Simulation summary

An S atom (bonded to Ta of the surface) of reacted SF4 (split into S (on Ta) and 4 × F (on Ta)) on distorted cubic TaN(100) without adsorbates (surface concentration Γ = 0.65 nm⁻²) was studied in r2SCAN+rVV10 (remark: the thin slab distorts; the surface is metastable, as it has a lower form; other products may be lower), where its S–Ta bond length to the surface equals 2.15 Å and its height along the surface normal, measured from the adsorbate-free slab's topmost heavy atom equals 2.1 Å.